{"formula": "arsenic-doped silicon (Fd-3m) with a substitutional dopant concentration of 2.3×10²⁰ cm⁻³ (0.463 at.%)", "case": "periodic array of neutral dopants, at the undoped r2SCAN lattice, no spin-orbit coupling", "xc": "TASK on r2SCAN geometries", "remark": "not checked against measurements", "dopant scattering potential for electrons (rms matrix element times cell volume, between states 0.39 Å⁻¹ apart and 0.00 eV from the band edge) [eV Å³]": 58}
{"formula": "CO2 adsorbate on IrSi(011) with Si termination, indexed with axes b < a < c", "xc": "rev-vdW-DF2", "remark": "this method missed its lab check", "adsorption energy (negative if bound) [eV]": -0.97, "formation energy (against H2O(g), CH4(g) and H2(g)) [eV]": 1.01}
{"formula": "isolated neutral Ir–Pt atom pair", "case": "lowest electronic state found", "xc": "scalar-relativistic r2SCAN", "highest occupied orbital energy (1.6 Å apart) [eV]": -4.36, "highest occupied orbital energy (1.8 Å apart) [eV]": -4.81, "highest occupied orbital energy (2 Å apart) [eV]": -4.56, "highest occupied orbital energy (2.2 Å apart) [eV]": -4.94}
{"formula": "gallium nitride", "case": "Ru incorporated on the Ga sublattice, in its lowest form at each charge", "xc": "DD-r2SCAN", "remark": "not checked against measurements", "relaxation volume (charge 0) [Å³]": 3.6, "slope of the formation energy with tensile biaxial strain in the (001) plane (charge 0) [meV/%]": -130, "slope of the formation energy with tensile strain under uniaxial stress along [100] (charge 0, minimum over orientations) [meV/%]": -84, "slope of the formation energy with tensile strain under uniaxial stress along [100] (charge 0, maximum over orientations) [meV/%]": -23}